{"formula": "AgPt₃", "sg": "P6̄m2", "xc": "DFT-PBEsol", "resistivity from phonons at 300 K (in the basal plane) [μΩ cm]": 8.931, "resistivity from phonons at 300 K (along c) [μΩ cm]": 16.69, "electron-phonon coupling constant λ": 0.412, "electrons' mean free path at 300 K [nm]": 7.017}
{"formula": "Mg3Cu4Al", "sg": "P4/mmm", "case": "on the lattice of Mg3Rh4Al", "xc": "DFT-r2SCAN", "resistivity from phonons at 300 K (in the basal plane) [μΩ cm]": 4.978, "resistivity from phonons at 300 K (along c) [μΩ cm]": 6.172, "electron-phonon coupling constant λ": 0.270, "electrons' mean free path at 300 K [nm]": 20.11}